Computed values

[r²SCAN] Ag substituting for Rh at the Σ5 (310)[001] symmetric tilt grain boundary in CsCl-type RhAl, substituting on the most compressed Rh site, one solute atom per 0.84 nm² (remark: not checked against measurements): bulk-to-segregation-site energy difference for the solute, substitutional in bulk RhAl as reference (negative = exothermic segregation) = -0.32 eV